{"compound": "TiNiSi4 (titanium nickel silicide)", "space_group": "C2/m", "system": "neutral interstitial B atom (B_i), 36-atom supercell, elemental reference states", "method": "PET-OMat-S (machine-learned potential)", "formation energy [eV]": 0.56}
{"compound": "Tl2Cu2HfSe4 (thallium copper hafnium selenide)", "space_group": "C2/m", "system": "neutral Tl vacancy (V_Tl), 27-atom supercell, elemental reference states", "method": "SevenNet-0 (machine-learned potential)", "formation energy [eV]": 0.31}
{"compound": "Ta-W-Al compound Ta5W4Al", "space_group": "P4/mmm", "system": "(110)-oriented surface, 6.9 Å slab", "method": "EAM (force field)", "surface energy [J/m2]": 2.04}
{"compound": "MoWS2Te2", "space_group": "Pm", "method": "PET-OMat-S+D3(BJ) (machine-learned potential)", "shear modulus (Hill average) [GPa]": 41.69, "Young's modulus (Hill average) [GPa]": 103.7, "Poisson's ratio (Hill average)": 0.244}